Calculated properties

| Crystal | Space group | Method | Formation energy per atom [eV per atom] | experimental value |
|---|---|---|---|---|
| As₆O₆S₂ | P1̄, triclinic | DFT (r2SCAN) | -0.8 | - |
| MgGaAlTe₄ | I4̄, tetragonal | hybrid DFT (HSE06) | -0.7 | - |
| W5Si3-type V₅Si₃ | - | DFT (r2SCAN) | -0.6 | formation enthalpy -462.6 kJ/mol, or -0.5993 eV/atom (tetragonal) |
| Zr₄NbC₅ | I4/mmm, tetragonal | DFT (r2SCAN) | -0.9 | - |
| Sc₄P₃Se | Cmmm, orthorhombic | DFT (r2SCAN) | -1.8 | - |
| Ti₃VC₄ | R3̄m, rhombohedral | DFT (r2SCAN) | -0.9 | - |
| ZnAlSbTe | Pmn21 | hybrid DFT (HSE06) | -0.4 | - |
| Ta5Se2 | I4/mmm | optB86b-vdW | -0.4 | - |
| TiMoC₂ | R3̄m, rhombohedral | DFT (r2SCAN) | -0.5 | - |
| FeIr4 | I4/m | DFT (r2SCAN) | -0.1 | - |
| Sr₂HoMoO₆ | P2₁/c, monoclinic | DFT (r2SCAN) | -3.1 | - |
| Na₆Hf₂O₇ | C2/c, monoclinic | DFT (r2SCAN) | -2.5 | - |
| Ba₂LaPt | P4/nmm, tetragonal | vdW-DF3-opt2 | -0.6 | - |
| Sr₃TiO₅ | Pmmn, orthorhombic | DFT (r2SCAN) | -3.2 | - |
| HfTaSe4 | C2/m | DFT (r2SCAN) | -1.2 | - |
| BaCaSn | Pnma | DFT (r2SCAN) | -0.8 | - |
| Ba3MgNb2O9 | P-3m1 | r2SCANh | -3.2 | - |
| BaGa(BO3)F2 | P63/m | DFT (r2SCAN) | -3.1 | - |
| TaSe₅ | Cmcm, orthorhombic | rev-vdW-DF2 | -0.4 | - |
| CaGa₂Sb₂O₇ | R32, rhombohedral | DFT (r2SCAN) | -2.0 | - |
| Hg5Te4S | R3m | DFT (r2SCAN) | -0.2 | - |
| Sc6TeSe2 | P21/c | DFT (r2SCAN) | -1.0 | - |
| BaPtBi | P-6m2 | r2SCAN+rVV10 | -0.9 | - |
| o-Zr₃N₄ | - | r2SCAN+rVV10 | -1.9 | - |